First-principles data

We ran EV93 on C2HgN2 in I-42d and found that its harmonic average of the effective mass of holes over crystal directions is 2.586 m₀.
When RhPS in Pmn21 is calculated with PBEsol, the harmonic average of the effective mass of holes over crystal directions is 0.428 m₀, the Hill-averaged shear modulus GH is 96.51 GPa, the Hill Young's modulus EH is 245.4 GPa, the Poisson's ratio (Hill) is 0.271 and the polycrystalline longitudinal sound velocity is 7.129 km/s.
We ran r2SCAN on AgAlSiTe4 in I-4 (+1.6% uniaxial strain along [001]) and found that its harmonic average of the effective mass of holes over crystal directions is 0.330 m₀, its strain energy per atom is 0.678 meV atom⁻¹ and its uniaxial stress (tension positive) is 0.457 GPa.
When MgPb2Zn3Te6 in Pmm2 is calculated with SCAN+rVV10, the harmonic average of the effective mass of holes over crystal directions is 0.535 m₀.
We ran LDA on chalcopyrite CdSiP2 and found that its harmonic average of the effective mass of holes over crystal directions is 0.252 m₀. In experiments on it, the hole mass is 0.7 m_e (chalcopyrite).
We ran PBEsol on BaSrGeAs2 in P21 (-0.75% biaxial strain in the (001) plane) and found that its harmonic average of the effective mass of holes over crystal directions is 0.655 m₀, its strain energy per atom is 0.931 meV atom⁻¹ and its ⟨σ∥⟩ (tension positive) is -0.657 GPa.
We ran optB88-vdW on C7H5Br2NO2 in P-1 and found that its harmonic average of the effective mass of holes over crystal directions is 2.901 m₀.
When Ca2MnSe3 in Cmcm (spins ferromagnetic) is calculated with r2SCAN, the harmonic average of the effective mass of holes over crystal directions is 0.725 m₀ and the maximum site-projected spin moment is 4.289 Bohr magnetons.
We ran r2SCAN+D3(BJ) on ordered WS0.75Se1.25 in Pm (+1.6% biaxial strain in the (001) plane, other dimensions held) and found that its harmonic average of the effective mass of holes over crystal directions is 0.701 m₀, its strain energy per atom is 7.952 meV atom⁻¹ and its ⟨σ∥⟩ (tension positive) is 4.055 GPa.
We ran PBEsol on BeSc2SiN4 in I-42m (on the lattice of BeAl2SiN4) and found that its harmonic average of the effective mass of holes over crystal directions is 1.312 m₀, its c11 is 323.2 GPa, its c12 is 302.5 GPa, its c13 is 302.7 GPa and its c33 is 355.2 GPa.
When C6H6IP in P21/m is calculated with r2SCAN+D3(BJ), the harmonic average of the effective mass of holes over crystal directions is 2.951 m₀.
When C5FeSe5 in C2/c is calculated with rVV10, the harmonic average of the effective mass of holes over crystal directions is 1.118 m₀.
We ran r2SCAN on α-BaCu2Se2 (+2.4% biaxial strain in the (001) plane, other dimensions held) and found that its harmonic average of the effective mass of holes over crystal directions is 0.435 m₀ and its ⟨σ∥⟩ (tension positive) is 3.062 GPa.
When Ba2CuO2F in R-3m is calculated with TASK (remark: doubtful), the harmonic average of the effective mass of holes over crystal directions is 7.693 m₀.
When Mg2Cd2ZnS5 in R3m is calculated with r2SCAN (remark: doubtful), the harmonic average of the effective mass of holes over crystal directions is 0.833 m₀.
We ran PBEsol on CuCd2GaS4 in I-42m (-1.5% uniaxial strain along [001]) and found that its harmonic average of the effective mass of holes over crystal directions is 0.395 m₀, its strain energy per atom is 0.674 meV atom⁻¹ and its uniaxial stress (tension positive) is -0.631 GPa.